{"formula": "BaYS2F", "sg": "P4/mmm", "xc": "GLLB-SC", "computed minimum direct band gap [eV]": 4.281}
{"formula": "Ta6CN5", "sg": "No. 38", "xc": "r2SCAN+SOC", "near-Fermi-level density of states (DOS, window half-width ≈ 0.4 eV) [states/eV per atom]": 0.126}
{"formula": "BiNbO4", "sg": "No. 36", "xc": "TASK", "remark": "doubtful", "conduction-band effective mass [mₑ]": 1.01}
{"formula": "TiV2C", "sg": "No. 63", "xc": "mBEEF", "remark": "doubtful: it includes the strain energy of another functional's geometry", "enthalpy of formation [eV/atom]": -0.41}
{"formula": "BaSrGe4P4", "sg": "P2/m", "xc": "r2SCAN meta-GGA", "remark": "doubtful: it includes the strain energy of another functional's geometry", "enthalpy of formation [eV/atom]": -0.43}
{"formula": "Ta2WIr", "sg": "No. 225", "xc": "rSCAN", "remark": "doubtful", "near-Fermi-level density of states (DOS, window half-width ≈ 0.2 eV) [states/eV per atom]": 0.634, "Fermi velocity averaged over the Fermi surface [10⁵ m/s]": 4.587}
{"formula": "Mg2Zn2S3Te", "sg": "Amm2", "case": "at 4 GPa", "xc": "DFT (PBEsol)", "atomic volume [Å³ per atom]": 21.6}
{"formula": "MnNi7", "sg": "No. 225", "case": "under biaxial strain of -2.25% in the (001) plane, other dimensions fixed", "xc": "r2SCAN meta-GGA", "average distance from each atom to its closest neighbor [Å]": 2.428, "shortest Mn–X distance (X in the first shell) [Å]": 2.428, "maximum first-shell bond length around manganese [Å]": 2.456}
{"formula": "Ta4GaInC2", "sg": "No. 187", "xc": "r2SCAN meta-GGA", "electrical resistivity at 300 K [μΩ cm]": 23.2}
{"formula": "Zr2TiSiO8", "sg": "No. 44", "xc": "DFT (PBEsol)", "lowest optical-branch frequency at the BZ center (negative for an imaginary mode) [cm⁻¹]": -61.63, "average high-frequency dielectric constant": 5.547, "zero-frequency electronic refractive index (directional average)": 2.355}
{"formula": "TiNbVW", "sg": "No. 216", "case": "under biaxial strain of +0.75% in the (001) plane", "xc": "PET-OMAD-S (machine-learned potential)", "atomic volume [Å³ per atom]": 15.6}
{"formula": "NaLaBi2O6", "sg": "No. 146", "xc": "r2SCAN meta-GGA", "volumetric mass density [g/cm³]": 7.280, "average distance from each atom to its closest neighbor [Å]": 2.203, "unit cell dimension a [Å]": 5.948, "c-axis lattice parameter [Å]": 15.09, "mean La-site bond distance (CN = 6) [Å]": 2.481}
{"formula": "SrMoO4", "sg": "No. 63", "xc": "r2SCAN meta-GGA", "lowest optical-branch frequency at the BZ center (negative for an imaginary mode) [cm⁻¹]": 32.97, "mean κ_lat (T = 300 K) [W/(m K)]": 3.441, "average κL at room temperature (isotopically pure) [W/(m K)]": 3.457, "experiment": "SrMoO4 (tetragonal, I41/a): thermal conductivity 4 W/(m K) (single crystal, along a, 300 K)"}
{"formula": "ZnSnF6", "sg": "No. 149", "xc": "DFT (PBEsol)", "lowest optical-branch frequency at the BZ center (negative for an imaginary mode) [cm⁻¹]": 115.5, "average high-frequency dielectric constant": 2.492, "zero-frequency electronic refractive index (directional average)": 1.579, "linear birefringence (e-ray index minus o-ray index)": 0.023}
{"formula": "Ag2PbSe2Te", "sg": "Cmc21", "case": "on the lattice of Ag2SnSe2Te", "xc": "DFT-LDA", "near-Fermi-level density of states (DOS, window half-width ≈ 0.4 eV) [states/eV per atom]": 0.401}
{"formula": "K2CdThTe2S2", "sg": "P2/m", "xc": "PET-MAD-S 1.6+D3(BJ) (machine-learned potential)", "enthalpy of formation [eV/atom]": -1.50}
{"formula": "Nb2Co2GaSb", "sg": "No. 122", "xc": "HSE06 hybrid DFT", "atomic volume [Å³ per atom]": 16.1}
{"formula": "MgSnO3", "sg": "No. 12", "xc": "HSE06 hybrid DFT", "computed minimum direct band gap [eV]": 4.008}
{"formula": "Al2InGaPSb3", "sg": "Amm2", "xc": "vdW-DF2", "lowest optical-branch frequency at the BZ center (negative for an imaginary mode) [cm⁻¹]": 35.22}
{"formula": "ZnAl2SnBi4", "sg": "No. 121", "xc": "PET-OMAD-S (machine-learned potential)", "VRH shear modulus G [GPa]": 17.79, "E_VRH [GPa]": 46.37, "elastic constant C11 [GPa]": 53.87, "elastic constant C12 [GPa]": 31.60, "elastic constant C13 [GPa]": 31.82, "elastic constant C33 [GPa]": 55.18}
{"formula": "Heusler Co2FeSn", "xc": "r2SCAN meta-GGA", "lowest optical-branch frequency at the BZ center (negative for an imaginary mode) [cm⁻¹]": 181.1}
{"formula": "CoV", "sg": "No. 221", "xc": "HSEsol", "remark": "without LO-TO splitting", "ω_max(Γ) [cm⁻¹]": 263}
{"formula": "W2PtPd3", "sg": "No. 25", "xc": "HSE06 hybrid DFT", "atomic volume [Å³ per atom]": 14.8}
{"formula": "Hf2WSb", "sg": "No. 123", "xc": "HSE06 hybrid DFT", "computed VBM–CBM gap [eV]": 0.00}
{"formula": "Ca2AuSb", "sg": "No. 225", "xc": "HSE06 hybrid DFT", "computed VBM–CBM gap [eV]": 0.36}
{"formula": "LiGaSSe", "sg": "I212121", "case": "-2% biaxial strain in the (010) plane", "xc": "r2SCAN meta-GGA", "strain energy [meV/atom]": 3.809, "average in-plane stress (σxx + σyy)/2 (tensile > 0) [GPa]": -1.450}
{"formula": "Ni2Pd7", "sg": "No. 69", "xc": "r2SCAN+rVV10", "near-Fermi-level density of states (DOS, window half-width ≈ 0.4 eV) [states/eV per atom]": 1.091, "spin polarisation of the electronic states near the Fermi level [%]": -55.20, "largest local magnetic moment (spin contribution) [μB]": 1.109}
{"formula": "MgCd7SSe7", "sg": "No. 156", "xc": "WC", "computed VBM–CBM gap [eV]": 0.77}
{"formula": "LiZnSbO4", "sg": "No. 82", "xc": "HSE06 hybrid DFT", "computed VBM–CBM gap [eV]": 3.85}
{"formula": "ScTiRe4", "sg": "No. 216", "xc": "r2SCAN meta-GGA", "remark": "without LO-TO splitting", "ω_max(Γ) [cm⁻¹]": 271}
{"formula": "Nb2Mo", "sg": "No. 139", "xc": "DFT (PBEsol)", "atomic volume [Å³ per atom]": 16.7}
{"formula": "Ta4Nb3V", "sg": "P4/mmm", "xc": "r2SCAN meta-GGA", "atomic volume [Å³ per atom]": 17.5}